Calculated properties

Ag<sub>2</sub>CdSnS<sub>4</sub> in Pm, ε_[100] = +4.5%, uniaxial; DFT (PBEsol); elastic strain energy 8.905 meV per atom; uniaxial stress σ (positive in tension) 2.752 GPa
CsSrBr<sub>3</sub> in Pnma; PET-OMat-S (machine-learned potential); frequency of the lowest Γ-point optical mode (negative values denote imaginary frequencies) 14.86 cm-1
InAl<sub>2</sub>P<sub>2</sub>Bi in Cm; DFT (r2SCAN); Hill-averaged shear modulus G<sub>H</sub> 36.51 GPa; E<sub>Hill</sub> 92.43 GPa; Voigt-Reuss-Hill Poisson ratio ν<sub>VRH</sub> 0.266; speed of sound (longitudinal, polycrystalline) 4.893 km s⁻¹; polycrystalline transverse sound velocity 2.763 km s⁻¹
BeZn<sub>2</sub>Ge<sub>3</sub>As<sub>6</sub> in C2; DFT (PBEsol) (remark: without LO-TO splitting); maximum zone-center phonon frequency (no LO-TO splitting) 524 cm-1
RbNa<sub>2</sub>YCl<sub>6</sub> in R3; TASK (remark: doubtful); electron band mass 6.59 m_0
YSc<sub>3</sub>O<sub>8</sub> in Cm, biaxially strained by +0.8% in the (010) plane; SevenNet-l3i5 (machine-learned potential); elastic strain energy 1.057 meV per atom; ⟨σ<sub>∥</sub>⟩ (tension positive) 1.850 GPa
WRu<sub>3</sub>Al<sub>2</sub> in P4/mmm, biaxially strained by -2% in the (100) plane; PET-OMat-S (machine-learned potential); V/N 14 A^3/atom
InZn in I4<sub>1</sub>/amd, with the lattice vectors of InSn; DFT (PBEsol); density of electronic states g(E) within roughly 0.2 eV on either side of the Fermi level 0.470 states/eV per atom; mean magnitude of the group velocity on the Fermi surface 12.43 10⁵ m/s; direction-averaged Drude plasma frequency 8.886 eV; ω<sub>p</sub> (basal plane) 9.193 eV; bare c-axis plasma frequency ω<sub>p</sub>,c 8.239 eV; bulk resistivity × MFP, directional mean 8.275 10⁻¹⁶ Ω m²
ordered BaS<sub>0.75</sub>Se<sub>0.25</sub> in Pm-3m; PET-MAD-S 1.6+D3(BJ) (machine-learned potential); formation energy -2.5 eV per atom
ordered Hf<sub>0.5</sub>Ti<sub>1.5</sub>N in Imma; hybrid DFT (HSE06); theoretical electronic band gap 0.0 eV
In<sub>2</sub>Se in P-3m1, with the lattice vectors of In<sub>2</sub>Te; DFT (r2SCAN); density of electronic states g(E) within roughly 0.2 eV on either side of the Fermi level 0.189 states/eV per atom; mean magnitude of the group velocity on the Fermi surface 6.001 10⁵ m/s
Ta<sub>4</sub>FeCo in I422; PET-OMat-S (machine-learned potential); frequency of the lowest Γ-point optical mode (negative values denote imaginary frequencies) 87.72 cm-1